Formula	Symmetry	System	Functional	Remark	Result
ZrSSe (Se-Zr-S from the bottom) on PtSe2 bilayer in AbC AbC stacking	-	sites lettered from the bottom, anions in capitals, strained to a common lattice	r²SCAN+rVV10	not checked against measurements	interlayer distance between facing atomic planes 3.007 Å; change in electrostatic potential from the bottom vacuum to the top vacuum 36.9 mV; rigid-layer shear mode frequency 18.9 cm^-1; interlayer breathing frequency ωLB in the rigid-layer model 29.3 cm^-1; electron transfer between the layers (positive when the upper layer gains electrons) -0.46 ×10¹² cm⁻²
Si–Si bond breaking between SiH2 and SiH2 in the SiH2(SiH2)5 ring by F⁻ in aqueous medium, a molecular model of amorphous silicon	-	3 further explicit waters, etchant at 1 mol/L, associative path	PBE0-D3(BJ)/SMD//B3LYP-D4	this method missed its lab check	ΔGPC relative to isolated reactants (T = 25 °C) 0.5 kJ/mol
amorphous indium gallium zinc oxide with an atomic ratio of In:Ga:Zn = 2:1:3	-	O atom (bonded to 2 In and 2 Zn; 3.20 Å from the defect) at an O vacancy (charge 0; the missing O was bonded to 1 In and 3 Zn; nearest metals In at 1.4 Å, Zn at 1.9 Å, Zn at 2.0 Å, Zn at 2.2 Å and Zn at 3.2 Å)	DFT (r2SCAN)	such values missed their lab check; a learned potential made the glass	C_Q(¹⁷O) 2.27 MHz; electric field gradient asymmetry parameter 0.68
[La(C2H4NO2)(OH)(H2O)6]⁺ cation in water	-	square antiprismatic, singlet, ligand bound by 1 carboxyl O; ligand, in any protonation state: glycinate	B3LYP-D4/C-PCM with 12 explicit outer waters	-	La–O(ligand carboxyl) bond distance (mean) 2.651 Å; mean lanthanum–oxygen distance for coordinated OH⁻ 2.479 Å; mean La–O(water) bond distance 2.662 Å; number of solute–H···OH₂ hydrogen bonds to the outer waters 9; number of hydrogen bonds donated to the solute by outer-shell water molecules 8
a-TiSi2O6	-	one Cl2 molecule, at one cell's lowest site, centred 2.89 Å from the nearest atom of the undisturbed glass, closest contact Cl to O 2.83 Å, at rest	r²SCAN+rVV10	a learned potential made the glass; for the intact gas, which may also react with the glass	highest harmonic vibrational wavenumber of the guest in the rigid glass 540 cm^-1; harmonic wavenumber ν̃ of the 2nd highest guest mode in a rigid glass matrix 130 cm^-1; harmonic wavenumber ν̃ of the 3rd highest guest mode in a rigid glass matrix 110 cm^-1; rigid-host harmonic frequency ω of guest mode 4 (in descending order of frequency) 90 cm^-1; rigid-host harmonic frequency ω of guest mode 5 (in descending order of frequency) 70 cm^-1; rigid-host harmonic frequency ω of guest mode 6 (in descending order of frequency) 40 cm^-1
interstitial-mechanism diffusion of N along the Σ5 (210)/[001] symmetric tilt grain boundary of RuAl (CsCl type)	-	-	DFT (r2SCAN)	not checked against measurements	migration barrier Em, [001] direction 0.51 eV; migration barrier Em, [1-20] direction 2.17 eV; lowest activation energy for migration along the boundary minus that in the bulk -1.47 eV; migration barrier in the easiest direction minus the bulk's, plus the segregation energy -1.59 eV
baddeleyite (zirconia)	-	N–Al defect pair (N_{O}–Al_{Zr}), charge +1, spin 1/2, on the O site with 3 Zr at a mean 2.09 Å, about C1 symmetry, nucleus: O with 3 Zr at 2.03 to 2.19 Å, 2.84 Å from the atom with the most spin	hybrid DFT (HSE06)	this charge is never the stable one	isotropic ¹⁷O HFCC -6.27 MHz; A_dip(¹⁷O) (A∥ = A_iso + 2A_dip) -3.11 MHz; oxygen-17 quadrupole coupling constant (QCC) 0.81 MHz; asymmetry parameter η 0.71; Voronoi spin population of the atom 0.018 electrons; s-orbital spin population in the atom's PAW sphere 0.001 electrons
B- and P-doped silica glass with B:P:Si = 3:2:14 (simulated as Si28B6P4O75)	-	reaction P=O + H2 → P(H)-OH of one molecule with one P=O bond, at one 1.46 Å bond picked for a low transition state, with the attacked P bonded to O at 1.46, O at 1.56, O at 1.57 and O at 1.58 Å, and the double bond's O to 1 P	transition-state theory on r²SCAN+rVV10	not checked against measurements; the glass is a bond-switching model; other bonds change too; the highest of 2 saddles; no tunnelling or back reaction	log10 of the attempt frequency in s⁻¹ at 900 °C, including the zero-point energy factor 11.7
reactant complex of the gas-phase oxidative addition Rh(MeCp) + PH3 → RhH(MeCp)(PH2)	-	triplet	ωB97M-V//ωB97X-D3(BJ)	not checked against measurements	enthalpy relative to the separated reactants at 298 K -141.5 kJ/mol
perovskite BaTiO3 with 1 Ga for Ti and 1 Ta for Ti in 8 formula units	-	lowest arrangement found, stress-free, space group Cm, pseudocubic axes a ≤ b ≤ c	r²SCAN+rVV10	not checked against measurements; includes local shifts around the defects	site-averaged Ti polar displacement δa 0.062 Å; b component of the average Ti polar displacement 0.062 Å; mean Ti polar displacement ⟨uc⟩ 0.122 Å
amorphous indium gallium zinc oxide with an atomic ratio of In:Ga:Zn = 3:1:2	-	Zn atom (bonded to 5 O; 3.29 Å from the defect) at interstitial H (charge -1; as a hydroxyl; nearest metals In at 2.5 Å, In at 2.6 Å, Zn at 2.6 Å, Zn at 2.7 Å and Zn at 2.7 Å)	LAK on r²SCAN geometries	such values missed their lab check; a learned potential made the glass; metals trap two of the electrons, and in HSE06 such forms are almost never as stable as charge +1; includes a lasting rearrangement of the glass	zinc-67 quadrupolar coupling C_Q 24.6 MHz
VAl3 (vanadium trialuminide)	I4/mmm, no. 139	(110) surface plane, D022 structure, 15.9 Å slab, relaxed in the 1×1 cell, cut between atomic planes 1.32 Å apart, with Al outermost on one side and V and Al on the other, on the side cut with V and Al outermost, for the V atom 0.24 Å below the outermost atom	DFT (r2SCAN)	r2SCAN probably overstates the clean faces' magnetism	outward displacement from the ideal bulk position -0.09 Å; magnitude of the lateral shift from the unrelaxed bulk position 0.00 Å; Bader effective charge Q 0.06 e; shortest vanadium-aluminum distance 2.567 Å; atomic moment μat 1.97 μ_B
slab of Si0.5Ge0.5(100)-(2×1) with one H at each end of every surface dimer	-	recoil ejection of SiH from the surface, kick 50° from the outward normal at a random open azimuth to the group SiH as a whole, which has 3 Si-Ge bonds to the surface and whose Si lies 1.47 Å below the highest atom, 1.22 nm² cell at 0 K	DFT (r2SCAN)	-	mean length of its Si-Ge bonds to the surface before the kick 2.40 Å; Si-H bond length within the group before the kick 1.49 Å; Q_Bader(group) before recoil 0.30 e
bare Ru(0001)	-	band of the C-C stretch of CH bonded to two C and Ru (mixed with the bend of CH bonded to two C and Ru; the highest in wavenumber of 4 such; one mode per cell) at the reacting site after the step C5H5* → C5H4* + H* (earlier: Cp is adsorbed alone), 1.0 nm² cell	DFT (PBEsol)	not checked against measurements; the product may have lower forms	infrared intensity I⊥ (per cell, field perpendicular to the surface plane) 0.0 km/mol
TaN (tantalum nitride)	P-62m, no. 189	mode I cleavage on (0001), ε-phase structure, a cut that shares one atomic plane's atoms between the two sides, with N outermost on one side and Ta and N on the other	PBEsol on rescaled r²SCAN geometries	not checked against measurements; may be of another magnetic state; this cut was chosen for its relaxed work, and a flat one may break fewer bonds	ideal work of separation W_sep to create two unrelaxed surfaces 8.32 J/m²; ideal cleavage strength (rigid separation, estimated at the opening where the r2SCAN stress peaks) 64.7 GPa
AlI3* dissociation to AlI2* and I* on the Al/Ni-terminated NiAl(110) surface at a preadsorbed PF3 coverage of 3.2 nm⁻²	-	0.94 nm² cell	harmonic transition-state theory on r²SCAN+rVV10//rev-vdW-DF2	the same calculation in rev-vdW-DF2 missed its lab check on clean surfaces' barriers; it may split as it lands; the saddle has no imaginary mode on a rigid slab; the layer rearranges into a higher form than its reference, and a lower one may exist; an earlier saddle may be higher; may be too fast, as any rise to the separated fragments isn't counted	decadic logarithm of the forward rate coefficient in s⁻¹ at 200 °C 12.5; decadic logarithm of the forward rate coefficient in s⁻¹ at 300 °C 12.4; decadic logarithm of the forward rate coefficient in s⁻¹ at 400 °C 12.3
bare monoclinic HfO2(-111)	-	C atom (in CH3S; bonded to 3 H and S) of reacted MeSH (split into CH3S (on Hf) and H (on O)), coverage 0.76 per nm²	PBEsol ΔSCF on r²SCAN+rVV10 geometries	not checked against measurements; other products may be lower	core-level C 1s binding-energy shift (relative to C bonded to 3 H and S in gaseous MeSH) -1.49 eV
α-cristobalite SiO2(101) at a hydroxyl coverage of 4.9 nm⁻² (one OH per silanol Si)	-	reaction O-Sn(NMe2)3* + H2 → O-SnH(NMe2)2* + HNMe2 (co-reactant's ligand exchange; following O-H* + Sn(NMe2)4 → O-Sn(NMe2)3* + HNMe2; the grafted Sn is bonded to one O of the surface), 1.63 nm² cell	transition-state theory on rev-vdW-DF2//r²SCAN+rVV10	r2SCAN+rVV10 missed its lab check on barriers	log10 reaction rate (s⁻¹ per free site, from the gas, 1 Torr, 100 °C) -5.4; log10 reaction rate (s⁻¹ per free site, from the gas, 1 Torr, 200 °C) -3.4; log10 reaction rate (s⁻¹ per free site, from the gas, 1 Torr, 300 °C) -2.2; log10 reaction rate (s⁻¹ per free site, from the gas, 1 Torr, 400 °C) -1.3
bare Ti(0001) surface	-	ordered monolayer of the thiol C10H5F17S (R-SH → RS* + ½ H2, R = 1H,1H,2H,2H-perfluorodecyl), 2.69 molecules per nm², 1 per cell	BEEF-vdW on rev-vdW-DF2 geometries	this kind of calculation missed its lab check; r2SCAN+rVV10's magnetism here may be an artefact; such changes were mostly too negative; without spin, though the layer may be magnetic	coating-induced work function change -0.80 eV
initially bare InP(110), after adsorbing 10.9 Cl per nm²	-	reaction Cl(g) → Cl(surface), 1.47 nm² cell	RPBE//r²SCAN+rVV10	r2SCAN+rVV10 missed its lab check on metals; a rebuilt layer, which a real surface needn't reach	integral reaction energy at this coverage, averaged from zero coverage -2.59 eV
free-standing (101) slab of tetragonal (P42/nmc) HfO2 with 6 cation layers	-	indexed on a 3.6 × 3.6 × 5.2 Å cell, with 2 H2O taken up on each face, doped with 1 La for Hf and 1 interstitial H per 45 Å² cell, dopants in the outermost cation layer at the face with the lower vacuum level before doping	r²SCAN+rVV10	not checked against measurements; includes the doped film's leaving its phase; sensitive to the arrangement of H	dopant-induced mean bond-vector change of cation layer 1 (layers counted from the face with the higher vacuum level prior to doping) 0.08 Å; dopant-induced mean bond-vector change of cation layer 2 (layers counted from the face with the higher vacuum level prior to doping) 0.19 Å; dopant-induced mean bond-vector change of cation layer 3 (layers counted from the face with the higher vacuum level prior to doping) 0.36 Å; dopant-induced mean bond-vector change of cation layer 4 (layers counted from the face with the higher vacuum level prior to doping) 0.49 Å; dopant-induced mean bond-vector change of cation layer 5 (layers counted from the face with the higher vacuum level prior to doping) 0.52 Å; dopant-induced mean bond-vector change of cation layer 6 (layers counted from the face with the higher vacuum level prior to doping) 0.53 Å
ion-pair process e⁻ + MoF5(NiPr2)(g) → MoF5⁻(g) + NiPr2⁺(g, rearranged) + e⁻	-	-	ωB97M-V//ωB97X-D3(BJ)	not checked against measurements; far from the other functionals	thermodynamic threshold (T = 0 K) 3.04 eV
β-Si3N4(0001) with 6.0 NH2 and 6.0 NH per nm²	-	reaction N-AlCl2* + NH3 + NH3 → N-AlCl(NH2)* + NH3·HCl (co-reactant's ligand exchange; following N-H* + AlCl3 → N-AlCl2* + HCl; the grafted Al is bonded to one N and two NH2 of the surface), 1.50 nm² cell	rev-vdW-DF2//r²SCAN+rVV10	r2SCAN+rVV10 missed its lab check on barriers; other bonds change too; the saddle covers only part of the step	ΔE‡ (from an intermediate) 0.51 eV; transition-state energy relative to the separated reactants -0.35 eV; reverse reaction barrier measured from an intermediate 0.66 eV
gas-phase reaction [IrCl(PF3)2]2 → 2 IrCl(PF3)2	-	-	PBE0-D3(BJ)	not checked against measurements	reaction enthalpy for dissociation at 298 K 222.2 kJ/mol
a-In-Ga-O (cation ratio In:Ga = 1:5)	-	O atom (bonded to 1 In and 2 Ga; 3.81 Å from the defect) at interstitial H (charge -1; as H on metal; nearest metals Ga at 1.5 Å, Ga at 2.2 Å, Ga at 2.6 Å, Ga at 3.2 Å and Ga at 3.3 Å)	HSE06 on r²SCAN geometries	such values missed their lab check; a learned potential made the glass; usually not the lowest form at this charge	C_Q(¹⁷O) 4.16 MHz
bare Mo(110) surface	-	ordered monolayer of the alcohol C10H5F17O (R-OH → RO* + ½ H2, R = 1H,1H,2H,2H-perfluorodecyl), 2.38 molecules per nm², 1 per cell	rev-vdW-DF2	not checked against measurements	energy of reaction per attached molecule starting from the unfunctionalised substrate and the gas (negative if downhill) -2.35 eV; ΔE_rxn per unit area (vs uncoated surface + gas, negative if exothermic) -5.6 eV/nm²; work function of the surface without the monolayer 4.84 eV
quartz-type germanium dioxide	-	B interstitial migration, path: the lowest for long-range travel along one line, charge +3	DFT (r2SCAN)	depends on the cell's size; not checked against measurements	migration barrier 0.68 eV
outward diffusive transport of F at the mixed Si–Ti termination of Ti5Si3(0001)	-	the most weakly bound atom of an adsorbed layer of 4.2 F atoms/nm² (2 per cell), with the others left on the surface, from its most stable site up to 2.15 Å deep to that on the surface	rev-vdW-DF2	not checked against measurements; run without spin, though it may be magnetic; the saddle leads to a state with another adatom moved	energy barrier for the entire pathway, neglecting zero-point vibrational energy 0.90 eV; barrier zero-point correction ΔZPE 0 eV; kinetic prefactor (300 °C) 3.3e+12 s⁻¹
gas-phase proton-transfer reaction MoO(CH3O)3Cl + CH3OH → MoO(CH3O)4 + HCl	-	-	transition-state theory with Eckart tunneling on ωB97M-V//ωB97X-D3(BJ)	this method missed its lab check on rates	log10 of the high-pressure-limit rate constant (cm³ molecule⁻¹ s⁻¹) at 100 °C -15.7; log10 of the high-pressure-limit rate constant (cm³ molecule⁻¹ s⁻¹) at 200 °C -15.6; log10 of the high-pressure-limit rate constant (cm³ molecule⁻¹ s⁻¹) at 300 °C -15.4; log10 of the high-pressure-limit rate constant (cm³ molecule⁻¹ s⁻¹) at 400 °C -15.3
atomic H on Cp-precovered Ir(111) (1.9 Cp/nm²)	-	1.61 nm² cell	RPBE//rev-vdW-DF2	the same calculation in rev-vdW-DF2 missed its lab check on clean surfaces; the layer has a lower arrangement that the search missed	E_f [reference species: H2(g)] -0.35 eV
Ge(100)-(2×1) fully covered by OH–Ge–Ge–H dimers, all oriented the same way within the row	-	etch step (*Ge)2(*GeH)Ge(OH) + HCl(g) → (*Ge)2GeCl(OH) + *GeH2 (HCl breaking the Ge-Ge dimer bond), at the Ge that starts bonded to O at 1.80, Ge at 2.44, Ge at 2.45 and Ge at 2.51 Å, whose 2.51 Å bond breaks, 1.28 nm² cell	HSE06-D3(BJ)//r²SCAN+rVV10	r2SCAN+rVV10 missed its lab check on barriers; a higher saddle may lie on the way; a lower path may exist	transition-state energy relative to the separated reactants 1.02 eV; reverse barrier 1.69 eV
the third transition state in the aqueous cleavage of the Si-N bond of SiF3-NHSiF3 (a cluster model of silicon nitride) by HF2⁻	-	3 further explicit waters, etchant at 1 mol/L, associative path; at this point: Si-F forms and 2 H transfers	B3LYP-D4/C-PCM	-	r(Si–N_leaving) 1.759 Å; imag. freq. (abs. value) 92 cm^-1; length of the forming Si–F bond 2.551 Å; forming bond–leaving group bond angle 81 degrees